Computed values

Formula & Symmetry & Theory & Result \\
\hline
Mg$_6$AuSn & No. 123 & DFT-r2SCAN & average QTAIM charge of Mg 1.28 e; average QTAIM charge of Au -4.53 e; average QTAIM charge of Sn -3.16 e \\
CsNbS$_3$ & No. 11 & r2SCAN+rVV10 & volume per atom 28.8 Å^3/atom \\
NaAgHgCl$_4$ & No. 74 & r2SCAN+rVV10 shifted to the HSE06 gap & computed absorption threshold measured from the band-gap energy 0.50 eV; direct absorption onset at α = 10 μm⁻¹ 3.74 eV; absorption coefficient at 589 nm from direct transitions 0.00 per μm; η$_{max}$ of an ideal 0.5 μm thick solar cell (direct transitions only) 9.0 % \\
triclinic cerium pentaphosphate & - & r2SCAN+U shifted to the HSE06 gap & 589 nm refractive index for polarization 51° off the c-axis 1.54; 589 nm refractive index for polarization 39° off the c-axis 1.55; refractive index at 589 nm in a direction 31° from the a axis 1.56 \\
CaIn$_2$SnO$_6$ & No. 146 & DFT-r2SCAN & m$_n$* parallel to the (001) plane 0.27 mₑ; electron effective mass along the c axis 0.29 mₑ \\
Ba$_2$NpSbS$_6$ & No. 123 & r2SCAN+rVV10 & D(E$_F$) with spin-orbit interaction 0.33 per eV per atom \\
Ba$_3$Pd$_6$Al$_2$ & No. 229 & DFT-r2SCAN & volume per atom 22.5 Å^3/atom \\
Zr$_5$Sn & No. 189 & DFT-r2SCAN & interband ε$_2$ at 3 eV 15; interband ε$_2$ at 5 eV 9.8 \\